Relaxed structures from a DFT study of these cases:
- rutile TiO2 with 2 La for Ti and 2 interstitial Li in 8 formula units; lowest arrangement found, stress-free
- anatase TiO2 with 2 La for Ti and 2 interstitial Li in 8 formula units; lowest arrangement found, stress-free

They can include metastable forms, forms that only their symmetry keeps from distorting, and reference structures, such as a clean host or a free molecule. Many lattices were held, and may come from another functional. Learned potentials proposed many of the starting structures, and made any amorphous part.

A crystal, started in the rutile structure (2 La, 2 Li, 16 O and 6 Ti atoms), relaxed in PBEsol with the lattice free:
26
Lattice="5.7372 5.6762 0.7819 4.537 -4.4811 0.0524 -5.6985 -1.0874 -6.719" pbc="T T T"
O 0.921 -3.611 -6.141
Li 2.247 -0.158 -5.028
Li -0.308 2.233 -4.965
O -1.234 0.524 -4.807
O 0.419 -1.225 -4.741
Ti 1.625 -2.827 -4.571
O 3.582 1.239 -4.512
O 1.102 3.415 -4.348
Ti 2.586 2.544 -3.706
O 2.754 -1.661 -3.498
Ti -0.795 -0.651 -3.306
O 0.999 -3.682 -3.21
O 3.619 3.701 -2.606
La 4.227 -0.071 -2.468
O 2.047 1.601 -2.291
O 0.443 -1.328 -2.11
O 3.493 -3.747 -1.993
Ti 2.001 -2.483 -1.799
O 2.747 -1.137 -0.861
O 5.937 -0.428 -0.826
O 4.316 1.576 -0.799
Ti 3.034 2.996 -0.741
La 0.724 0.34 -0.437
Ti 5.57 0.933 0.394
O 8.437 -0.532 0.522
O 6.858 2.183 0.454

A crystal, started in the rutile structure (2 La, 2 Li, 16 O and 6 Ti atoms), relaxed in r2SCAN+rVV10 with the lattice free:
26
Lattice="5.5599 5.5395 0.7677 4.5409 -4.519 0.0516 -5.578 -0.972 -6.8359" pbc="T T T"
O 0.963 -3.562 -6.277
Li 2.224 -0.188 -5.111
Li -0.349 2.243 -5.007
O -1.245 0.528 -4.899
O 0.467 -1.2 -4.848
Ti 1.616 -2.853 -4.656
O 3.523 1.199 -4.599
O 1.076 3.391 -4.457
Ti 2.505 2.472 -3.772
O 2.761 -1.712 -3.566
O 0.903 -3.727 -3.359
Ti -0.725 -0.623 -3.397
La 4.287 -0.058 -2.557
O 3.515 3.615 -2.632
O 1.934 1.543 -2.37
O 0.476 -1.339 -2.185
O 3.464 -3.81 -2.072
Ti 2.031 -2.478 -1.858
O 2.79 -1.186 -0.916
O 5.901 -0.483 -0.818
O 4.215 1.514 -0.806
Ti 2.984 2.972 -0.73
La 0.657 0.291 -0.456
Ti 5.44 0.843 0.407
O 6.73 2.074 0.431
O 8.406 -0.624 0.55

A crystal, started in the rutile structure (2 La, 2 Li, 16 O and 6 Ti atoms), relaxed in LDA with the lattice free:
26
Lattice="5.6365 5.5892 0.7828 4.4945 -4.4502 0.0546 -5.6224 -1.0531 -6.6809" pbc="T T T"
O 0.915 -3.577 -6.103
Li 2.215 -0.18 -4.978
Li -0.334 2.219 -4.929
O -1.229 0.525 -4.783
O 0.42 -1.214 -4.711
Ti 1.601 -2.813 -4.539
O 3.529 1.204 -4.49
O 1.062 3.368 -4.325
Ti 2.531 2.497 -3.692
O 2.722 -1.655 -3.477
Ti -0.784 -0.635 -3.292
O 0.976 -3.673 -3.185
O 3.541 3.644 -2.589
La 4.192 -0.068 -2.456
O 2.013 1.563 -2.273
O 0.435 -1.331 -2.106
O 3.462 -3.714 -1.991
Ti 1.982 -2.463 -1.785
O 2.719 -1.124 -0.853
O 5.86 -0.452 -0.806
O 4.259 1.553 -0.783
Ti 2.988 2.957 -0.736
La 0.695 0.323 -0.433
Ti 5.494 0.9 0.405
O 8.345 -0.545 0.533
O 6.778 2.139 0.475
